Na2AgTlF6 in R3, neutral Tl vacancy, 40-atom cell, from the pure elements
functional: SOGGA
defect formation enthalpy ΔHf: 3.41 eV

C2 Cs1 O2 in C2/m, no. 12, neutral Csᵢ, 40-site supercell, all Δμ = 0 relative to the elemental phases
functional: GGA-PBEsol
defect formation enthalpy ΔHf: 1.01 eV

zirconium titanium nitride (ZrTi₂N₃) in I4/mmm, no. 139, neutral V_N (next to 2 Ti and 4 Zr), 30-site supercell, all Δμ = 0 relative to the elemental phases
functional: GGA-PBEsol
defect formation enthalpy ΔHf: 3.16 eV

Ge3 O8 Ti1 in P2/m, no. 10, neutral Oᵢ, 48-site supercell, all Δμ = 0 relative to the elemental phases
functional: DFT-LDA
remark: doubtful: it includes the strain energy of another functional's geometry
defect formation enthalpy ΔHf: 1.93 eV

calcium lanthanum indium oxide (CaLa₂InO) in P4/mmm, no. 123, neutral V_O, 30-site supercell, all Δμ = 0 relative to the elemental phases
functional: HSE
remark: doubtful: it includes the strain energy of another functional's geometry
defect formation enthalpy ΔHf: 6.63 eV

Hf3 Se5 Sn2 Te5 in P1, no. 1, neutral V_Se (site 2 of 5), 30-site supercell, all Δμ = 0 relative to the elemental phases
functional: HSE06+D3(BJ)
remark: doubtful: it includes the strain energy of another functional's geometry
defect formation enthalpy ΔHf: 1.13 eV

ordered RuGe₀.₅Sn₀.₅ in P4/mmm, no. 123, neutral V_Ge, 32-site supercell, all Δμ = 0 relative to the elemental phases
functional: HSE
remark: doubtful: it includes the strain energy of another functional's geometry
defect formation enthalpy ΔHf: 1.72 eV

Ge4 S1 Se4 Sn1 in Cm, no. 8, neutral Oᵢ, 30-site supercell, all Δμ = 0 relative to the elemental phases
functional: HSE
remark: doubtful: it includes the strain energy of another functional's geometry
defect formation enthalpy ΔHf: -0.37 eV